With DFT (PBEsol), we obtain for a (100)-oriented surface of SrPd2Sb (Pnma) (11.6 Å film) an electron work function of 4.24 eV.

Calculations on Cs2TaCl6 (P-3m1) with DFT (PBEsol) yield an average DOS within approximately ±0.4 eV of the Fermi level of 0.776 states/eV per atom, a Voigt–Reuss–Hill shear modulus of 7.13 GPa, a polycrystalline Young's modulus (Hill) of 18.26 GPa, an elastic stiffness constant C11 of 31.34 GPa, an elastic stiffness constant C12 of 10.73 GPa and an elastic stiffness constant C13 of 6.08 GPa.

In experiments on undoped SiO2 (amorphous), the band gap is 8.9 eV (approximate). Calculations on Fe substituting for Si in alpha-cristobalite SiO2 (P41212) (12.5% Fe) with hybrid DFT (HSE06) (remark: doubtful) yield a theoretical maximum bandgap in the neighbourhood of the Fermi energy of 2.345 eV.

Calculations on a (11-20)-oriented surface of Ti4C2GeSn (P-6m2) (6.2 Å film) with hybrid DFT (HSE06) (remark: doubtful: it includes the strain energy of another functional's geometry) yield a γ_surf of 2.37 J/m².

With hybrid DFT (HSE06), we obtain for the (11-20) surface of Ta3TiC2Sn2 (P3m1) (4.8 Å film) an average DOS within approximately ±0.2 eV of the Fermi level of 0.239 states/eV per atom.

With PET-MAD-S 1.6 (machine-learned potential), we obtain for Sn substituting for As in SrIr2As2 (I4/mmm) (1 in 10) a ΔE_sub of 0.47 eV.

Calculations on a (001)-oriented surface of LiBeN (P21/c) (7.1 Å film) with PBEsol+D3(BJ) yield a CBM depth below vacuum of 3.61 eV.

Calculations on a Fe-on-Sc substitution (Fe_Sc) in CrB-type scandium monosilicide (Cmcm) (1 in 14) with DFT (r2SCAN) yield an a-axis length of 3.955 Å, a cell parameter along the b axis of 9.832 Å, a lattice parameter c of 3.653 Å, an avg. dopant–NN distance (7 neighbors) of 2.737 Å and a relative change in mean atomic volume of -1.813 %.

Calculations on a (110)-oriented film of PdNiCu4 (about 9 Å thick, with Ag for the outermost Cu) with hybrid DFT (HSE06) yield a theoretical band gap Eg of 0.00 eV.

With DFT (PBEsol), we obtain for a neutral Ca vacancy (V_Ca) in CaIr2Zn4 (I4/mmm) (28-atom cell, from the pure elements) a defect formation enthalpy ΔHf of 1.17 eV.

Calculations on the (100) surface of Nb2WMo4 (Fmm2) (6.3 Å film) with DFT (r2SCAN) yield a γ_surf of 3.44 J/m².

With OFR2, we obtain for the (100) surface of BeHgZnS3 (Imm2) (7.4 Å film) a CBM depth below vacuum of 3.98 eV.

Calculations on Ta substituting for Ca in cubic CaSiO3 perovskite (Pm-3m) (1 in 8) with N12 (remark: doubtful: the moment doesn't fit the electron count, so bands are partly filled on this k-mesh) yield a net spin magnetic moment per cell of 1.741 Bohr magnetons and a maximum site-projected spin moment of 1.244 Bohr magnetons.

With hybrid DFT (HSE06), we obtain for Ta substituting for Ti in gamma-TiAl (P4/mmm) (1 in 16) a ΔE_sub of 0.18 eV.

With DFT (PBEsol), we obtain for a Ga-on-In substitution (Ga_In) in Mg2Ag2In (P4/mbm) (1 in 6) a ΔE_sub of 0.27 eV.

With r²SCAN+D3(BJ)-ATM, we obtain for a (100)-oriented surface of ordered Cd0.8Hg0.2Te (I-4m2) (9.2 Å film) a valence band maximum below the vacuum level of 5.44 eV.